First-principles data

r2SCAN gives an O atom (neighbours Ga at 1.82 Å (which has 3 O), Ga at 1.85 Å (4 O), In at 2.35 Å (5 O); 2.39 Å from the defect) at an O vacancy holding one H (charge 0; as H on metal; the missing O was bonded to 2 In, 1 Ga and 1 Zn; nearest metals Zn at 1.9 Å, Ga at 1.9 Å, In at 2.0 Å, In at 2.4 Å and Zn at 3.2 Å) in amorphous InGaZnO4 quenched at 3 K/ps (remark: a learned potential made the glass; it may ionize in a larger cell; this form is never the stable one in HSE06) a l = 0 component of the spin population in the atom's PAW augmentation sphere of 0.003 electrons and a spin-up minus spin-down p occupancy of the atom's PAW sphere of 0.049 electrons.